Computed values

1. clean (001) face of HfO2 in the monoclinic phase, surface Hf atom (bonded to 4 O, and to O of the adsorbate; 0.8 Å below the adsorbate-free surface's top heavy atom) beside intact adsorbed acetic acid, surface coverage 0.95 nm⁻²: PBEsol ΔSCF on r2SCAN+rVV10 geometries (remark: its lab check passed, but had no case like this; the surface is metastable, as it has a lower form; at best metastable, as a reacted form is lower; a bond of the surface opens; less sure for a transition metal in a compound) ΔEB(Hf 4f7/2) relative to the substrate line -0.14 eV
2. (101) face of alpha-cristobalite SiO2 carrying 4.9 hydroxyls per square nanometre as single silanols, Hf atom (in C6H20HfN3O3Zr; bonded to 2 O and 3 N) of the adsorbed product of the step Zr-O-H* + Hf(NMe2)4 → Zr-O-Hf(NMe2)3* + HNMe2 (earlier: ZrCl4 binds at O-H and loses Cl as HCl, then H2O replaces the grafted group's Cl with OH, releasing HCl (three times)), surface coverage 0.61 nm⁻²: HSE06 ΔSCF on r2SCAN+rVV10 geometries (remark: not checked against measurements; the product may have lower forms; less sure for a transition metal in a compound) Hf 4f7/2 core-level binding energy shift relative to hafnium bonded to 4 nitrogen atoms in gas-phase tetrakis(dimethylamido)hafnium 0.59 eV